DFT results

1. Sn₂Mg₂₅Te₂₇ (Imm2, no. 44), dopant pair: middle: DFT (r2SCAN) defect–defect interaction energy (negative if attractive) -0.062 eV
2. Pt₃Cs₆CP₅ (P1, no. 1), dopant pair: middle: PET-OMat-S (machine-learned potential) defect–defect interaction energy (negative if attractive) -0.241 eV
3. Zn₂Hg₃Mg₂SbTe₆ (P1, no. 1), far configuration: optB88-vdW (remark: doubtful: it includes the strain energy of another functional's geometry) defect–defect interaction energy (negative if attractive) 0.292 eV
4. Hg₂Ag₄Ge₂PS₇ (Imm2, no. 44), dopants close together: DFT (PBEsol) defect–defect interaction energy (negative if attractive) 0.122 eV
5. Sn₂Zn₁₃Pt₂₀Mg₅ (I4, no. 79), dopants close together: DFT (r2SCAN) (remark: doubtful) defect–defect interaction energy (negative if attractive) 0.268 eV
6. Ag₃Rb₃SbSe₈ (P1, no. 1), dopants close together: SOGGA11 (remark: doubtful: it includes the strain energy of another functional's geometry) defect–defect interaction energy (negative if attractive) -0.141 eV
7. Ga₉In₁₃Al₂Se₂₄ (P3, no. 143), far configuration: r2SCAN+D4 defect–defect interaction energy (negative if attractive) -0.089 eV
8. Hg3Zn5FeSe9 (P3), far pair: DFT (r2SCAN) (remark: doubtful) defect–defect interaction energy (negative if attractive) 0.095 eV
9. Sn₂Cd₂Pb₄AsTe₇ (Cm, no. 8), dopant pair: middle: MACE-MPA-0 (machine-learned potential) defect–defect interaction energy (negative if attractive) 0.010 eV
10. Al₂NiCo₇Sc₂ (Cmm2, no. 35), dopants close together: PET-OMat-S (machine-learned potential) defect–defect interaction energy (negative if attractive) 0.000 eV
11. Ge3Bi10Se2Te21 (P3), far pair: r2SCAN+rVV10 (remark: doubtful: the reference from which the result counts may be unsound) defect–defect interaction energy (negative if attractive) -0.210 eV
12. Zr₃Ca₃Te₃S₂O₁₆ (P1, no. 1), dopants close together: DFT (r2SCAN) defect–defect interaction energy (negative if attractive) 0.250 eV
13. Bi₁₀Sn₂Se₉O₁₂ (Amm2, no. 38), dopant pair: middle: DFT (PBEsol) (remark: doubtful: the cells may differ in a second way, such as a distortion that only some of them made, so their differences needn't come from the stated change) defect–defect interaction energy (negative if attractive) -0.087 eV
14. Ga4Al4ON7 (R3m), middle pair: hybrid DFT (HSE06) (remark: doubtful: it includes the strain energy of another functional's geometry) defect–defect interaction energy (negative if attractive) 0.246 eV
15. Ru₂Mn₄Nb₅Hf (I4mm, no. 107), dopants close together: hybrid DFT (HSE06) (remark: doubtful: it includes the strain energy of another functional's geometry) defect–defect interaction energy (negative if attractive) -0.238 eV
16. K8CaSe9 (Cm), middle pair: PET-MAD-S 1.6 (machine-learned potential) defect–defect interaction energy (negative if attractive) 0.134 eV
17. Zn₃Au₂Cu₁₆Pt₃ (C2, no. 5), far configuration: hybrid DFT (HSE06) (remark: doubtful: it includes the strain energy of another functional's geometry) defect–defect interaction energy (negative if attractive) -0.063 eV
18. Pd₇CaTa₈ (Cm, no. 8), dopants close together: hybrid DFT (HSE06) (remark: doubtful: it includes the strain energy of another functional's geometry) defect–defect interaction energy (negative if attractive) -0.441 eV
19. Ge₁₄Sb₂Se₁₉ (P1, no. 1), dopants close together: r2SCAN+rVV10 (remark: doubtful: the cells may differ in a second way, such as a distortion that only some of them made, so their differences needn't come from the stated change) defect–defect interaction energy (negative if attractive) -0.238 eV
20. In7SnAs5Sb (P1), close pair: r2SCAN+rVV10+SOC (remark: doubtful: it includes the strain energy of another functional's geometry) defect–defect interaction energy (negative if attractive) -0.173 eV
21. In₂Pd₄LaSr₉ (P1, no. 1), dopants close together: DFT (r2SCAN) (remark: doubtful: the reference from which the result counts may be unsound) defect–defect interaction energy (negative if attractive) 0.080 eV
22. La₈SiSb₅Bi₂ (I4̄2d, no. 122), far configuration: vdW-DF-cx (remark: doubtful: it includes the strain energy of another functional's geometry) defect–defect interaction energy (negative if attractive) 0.001 eV
23. Bi₂Si₃O₈Br (P1, no. 1), far configuration: BEEF-vdW (remark: doubtful: it includes the strain energy of another functional's geometry) defect–defect interaction energy (negative if attractive) -4.347 eV
24. Ni7AgB4 (Amm2), far pair: AM05 (remark: doubtful: it includes the strain energy of another functional's geometry) defect–defect interaction energy (negative if attractive) -0.211 eV
25. Zr₉Si₁₅Ge₂C₂₂ (Cm, no. 8), far configuration: DFT (r2SCAN) (remark: doubtful: the cells may differ in a second way, such as a distortion that only some of them made, so their differences needn't come from the stated change) defect–defect interaction energy (negative if attractive) -0.692 eV
26. Ru₁₇Zr (C2/m, no. 12), dopant pair: middle: hybrid DFT (HSE06) (remark: doubtful: it includes the strain energy of another functional's geometry) defect–defect interaction energy (negative if attractive) -0.174 eV
27. Nb2Sb12Te21 (R-3), far pair: DFT (r2SCAN) (remark: doubtful: it includes the strain energy of another functional's geometry) defect–defect interaction energy (negative if attractive) -0.134 eV
28. Al₄Ti₇NaN₄ (Aem2, no. 39), far configuration: hybrid DFT (HSE06) (remark: doubtful: it includes the strain energy of another functional's geometry) defect–defect interaction energy (negative if attractive) -0.134 eV
29. Zn4In4PO9 (R3m), middle pair: DFT (r2SCAN) (remark: doubtful: the reference from which the result counts may be unsound) defect–defect interaction energy (negative if attractive) 2.245 eV
30. Bi₃Rh₆Te₈Se (P1, no. 1), dopants close together: r2SCAN+SOC (remark: doubtful: it includes the strain energy of another functional's geometry) defect–defect interaction energy (negative if attractive) 0.030 eV
31. Cd₄P₇Te (P1, no. 1), far configuration: r2SCAN+rVV10 defect–defect interaction energy (negative if attractive) -0.644 eV
32. BiCd₇Se₈ (P4̄m2, no. 115), far configuration: DFT (r2SCAN) (remark: doubtful: the cell, or its vacuum, may be too small for this result) defect–defect interaction energy (negative if attractive) 0.129 eV